crystal  symmetry  theory  result
Ca1 F4 Fe1  C2/c, monoclinic  r2SCAN+U  single-axis rms displacement u_rms (Ca, 298 K) 0.086 Å; single-axis rms displacement u_rms (Fe, 298 K) 0.089 Å; single-axis rms displacement u_rms (F, 298 K) 0.110 Å
O4 Te1 Zn1  P2/c, monoclinic  r²SCAN  single-axis rms displacement u_rms (Zn, 298 K) 0.083 Å; single-axis rms displacement u_rms (Te, 298 K) 0.057 Å; single-axis rms displacement u_rms (O, 298 K) 0.077 Å
Bi1 Ca4 N1 Te1  Cmcm, orthorhombic  r2SCAN+rVV10  single-axis rms displacement u_rms (Ca, 298 K) 0.100 Å; single-axis rms displacement u_rms (Bi, 298 K) 0.092 Å; single-axis rms displacement u_rms (N, 298 K) 0.087 Å; single-axis rms displacement u_rms (Te, 298 K) 0.097 Å
Ba3 Fe2 O9 Y1  P3m1, trigonal  r2SCAN+U  single-axis rms displacement u_rms (Ba, 298 K) 0.091 Å; single-axis rms displacement u_rms (Y, 298 K) 0.062 Å; single-axis rms displacement u_rms (Fe, 298 K) 0.061 Å; single-axis rms displacement u_rms (O, 298 K) 0.095 Å
Mg4Se3S  Pmn21  r2SCAN+rVV10  single-axis rms displacement u_rms (Mg, 298 K) 0.122 Å; single-axis rms displacement u_rms (Se, 298 K) 0.114 Å; single-axis rms displacement u_rms (S, 298 K) 0.111 Å
Cd3 Mg1 O4  Pmmm, orthorhombic  r²SCAN  single-axis rms displacement u_rms (Mg, 298 K) 0.098 Å; single-axis rms displacement u_rms (Cd, 298 K) 0.074 Å; single-axis rms displacement u_rms (O, 298 K) 0.092 Å
1:2 ordered perovskite barium magnesium tantalate  -  r²SCAN  single-axis rms displacement u_rms (Ba, 298 K) 0.075 Å; single-axis rms displacement u_rms (Mg, 298 K) 0.071 Å; single-axis rms displacement u_rms (Ta, 298 K) 0.053 Å; single-axis rms displacement u_rms (O, 298 K) 0.081 Å
MoO2F2 (molybdenum difluoride dioxide)  Cmcm, orthorhombic  r2SCAN+rVV10  single-axis rms displacement u_rms (Mo, 298 K) 0.080 Å; single-axis rms displacement u_rms (O, 298 K) 0.111 Å; single-axis rms displacement u_rms (F, 298 K) 0.117 Å
As1 Ru1 Te1  P21/c, monoclinic  r²SCAN  single-axis rms displacement u_rms (Ru, 298 K) 0.055 Å; single-axis rms displacement u_rms (As, 298 K) 0.065 Å; single-axis rms displacement u_rms (Te, 298 K) 0.060 Å
Ba6 Lu2 O18 W3  R-3m, rhombohedral  r²SCAN  single-axis rms displacement u_rms (Ba, 298 K) 0.085 Å; single-axis rms displacement u_rms (Lu, 298 K) 0.059 Å; single-axis rms displacement u_rms (W, 298 K) 0.057 Å; single-axis rms displacement u_rms (O, 298 K) 0.094 Å
La1 O6 Rh1 Sr3  R-3c, rhombohedral  r²SCAN  single-axis rms displacement u_rms (Sr, 298 K) 0.079 Å; single-axis rms displacement u_rms (La, 298 K) 0.071 Å; single-axis rms displacement u_rms (Rh, 298 K) 0.059 Å; single-axis rms displacement u_rms (O, 298 K) 0.086 Å
2H-tungsten disulphide  P63/mmc, hexagonal  r2SCAN+rVV10  single-axis rms displacement u_rms (W, 298 K) 0.061 Å; single-axis rms displacement u_rms (S, 298 K) 0.072 Å
Fe6 Ge1 Si1  P4/mmm, tetragonal  r²SCAN  single-axis rms displacement u_rms (Fe, 298 K) 0.070 Å; single-axis rms displacement u_rms (Ge, 298 K) 0.069 Å; single-axis rms displacement u_rms (Si, 298 K) 0.072 Å
Ba1 F4 Fe1  Cmc21, orthorhombic  r2SCAN+U  single-axis rms displacement u_rms (Ba, 298 K) 0.114 Å; single-axis rms displacement u_rms (Fe, 298 K) 0.092 Å; single-axis rms displacement u_rms (F, 298 K) 0.136 Å
Br1 Fe1 O3 Sr2  P4/nmm, tetragonal  r2SCAN+U+rVV10  single-axis rms displacement u_rms (Sr, 298 K) 0.083 Å; single-axis rms displacement u_rms (Fe, 298 K) 0.070 Å; single-axis rms displacement u_rms (O, 298 K) 0.093 Å; single-axis rms displacement u_rms (Br, 298 K) 0.100 Å
C3 Hf2 Nb1  P-3m1, trigonal  r²SCAN  single-axis rms displacement u_rms (Hf, 298 K) 0.047 Å; single-axis rms displacement u_rms (Nb, 298 K) 0.055 Å; single-axis rms displacement u_rms (C, 298 K) 0.058 Å
Ag3 Cs1 Er2 Te5  Cmcm, orthorhombic  r2SCAN+rVV10  single-axis rms displacement u_rms (Cs, 298 K) 0.140 Å; single-axis rms displacement u_rms (Ag, 298 K) 0.152 Å; single-axis rms displacement u_rms (Er, 298 K) 0.113 Å; single-axis rms displacement u_rms (Te, 298 K) 0.112 Å
F2 O6 P2 Sn1  P-3, trigonal  r2SCAN+rVV10  single-axis rms displacement u_rms (Sn, 298 K) 0.085 Å; single-axis rms displacement u_rms (P, 298 K) 0.086 Å; single-axis rms displacement u_rms (O, 298 K) 0.108 Å; single-axis rms displacement u_rms (F, 298 K) 0.128 Å
Sr3EuRhO6  R-3c  r²SCAN  single-axis rms displacement u_rms (Sr, 298 K) 0.076 Å; single-axis rms displacement u_rms (Eu, 298 K) 0.066 Å; single-axis rms displacement u_rms (Rh, 298 K) 0.056 Å; single-axis rms displacement u_rms (O, 298 K) 0.083 Å
As1 Be1 P1 Sn1  I212121, orthorhombic  r²SCAN  single-axis rms displacement u_rms (Be, 298 K) 0.095 Å; single-axis rms displacement u_rms (Sn, 298 K) 0.084 Å; single-axis rms displacement u_rms (As, 298 K) 0.082 Å; single-axis rms displacement u_rms (P, 298 K) 0.083 Å
Mg1 Ni1 O2  I41/amd, tetragonal  r2SCAN+U  single-axis rms displacement u_rms (Mg, 298 K) 0.064 Å; single-axis rms displacement u_rms (Ni, 298 K) 0.058 Å; single-axis rms displacement u_rms (O, 298 K) 0.064 Å
Ca2 Na3 O6 Ta1  Fddd, orthorhombic  r²SCAN  single-axis rms displacement u_rms (Na, 298 K) 0.107 Å; single-axis rms displacement u_rms (Ca, 298 K) 0.073 Å; single-axis rms displacement u_rms (Ta, 298 K) 0.059 Å; single-axis rms displacement u_rms (O, 298 K) 0.077 Å
SrBiCuSe3  P21/m  r2SCAN+rVV10  single-axis rms displacement u_rms (Sr, 298 K) 0.109 Å; single-axis rms displacement u_rms (Bi, 298 K) 0.108 Å; single-axis rms displacement u_rms (Cu, 298 K) 0.144 Å; single-axis rms displacement u_rms (Se, 298 K) 0.105 Å
Ga2 Mg1 Te4  R-3m, rhombohedral  r2SCAN+rVV10  single-axis rms displacement u_rms (Mg, 298 K) 0.162 Å; single-axis rms displacement u_rms (Ga, 298 K) 0.127 Å; single-axis rms displacement u_rms (Te, 298 K) 0.131 Å
Mn1 O6 Pt3  Cmmm, orthorhombic  r2SCAN+U  single-axis rms displacement u_rms (Mn, 298 K) 0.084 Å; single-axis rms displacement u_rms (Pt, 298 K) 0.051 Å; single-axis rms displacement u_rms (O, 298 K) 0.068 Å
Cd2ZrF8·6H2O  C2/c, monoclinic  r2SCAN+rVV10  single-axis rms displacement u_rms (Cd, 298 K) 0.111 Å; single-axis rms displacement u_rms (Zr, 298 K) 0.091 Å; single-axis rms displacement u_rms (O, 298 K) 0.132 Å; single-axis rms displacement u_rms (H, 298 K) 0.176 Å; single-axis rms displacement u_rms (F, 298 K) 0.133 Å
Ge1 Mg1 Ni1  Pnma, orthorhombic  r²SCAN  single-axis rms displacement u_rms (Mg, 298 K) 0.100 Å; single-axis rms displacement u_rms (Ni, 298 K) 0.090 Å; single-axis rms displacement u_rms (Ge, 298 K) 0.083 Å
Ag2 Al1 Bi1 S4  Pmn21, orthorhombic  r²SCAN  single-axis rms displacement u_rms (Ag, 298 K) 0.187 Å; single-axis rms displacement u_rms (Bi, 298 K) 0.147 Å; single-axis rms displacement u_rms (Al, 298 K) 0.125 Å; single-axis rms displacement u_rms (S, 298 K) 0.141 Å
Ga3 Ti2 Zr3  P63/mcm, hexagonal  r²SCAN  single-axis rms displacement u_rms (Zr, 298 K) 0.071 Å; single-axis rms displacement u_rms (Ti, 298 K) 0.074 Å; single-axis rms displacement u_rms (Ga, 298 K) 0.079 Å
Tb2Sn2O7 (terbium stannate)  Fd-3m, cubic  r²SCAN  single-axis rms displacement u_rms (Tb, 298 K) 0.073 Å; single-axis rms displacement u_rms (Sn, 298 K) 0.052 Å; single-axis rms displacement u_rms (O, 298 K) 0.074 Å
C2H12ClNNa2O8P2  P21/m, monoclinic  r2SCAN+rVV10  single-axis rms displacement u_rms (Cl, 298 K) 0.141 Å
MgMnP4O12  C2/c  r2SCAN+U  single-axis rms displacement u_rms (Mg, 298 K) 0.083 Å; single-axis rms displacement u_rms (Mn, 298 K) 0.083 Å; single-axis rms displacement u_rms (P, 298 K) 0.077 Å; single-axis rms displacement u_rms (O, 298 K) 0.105 Å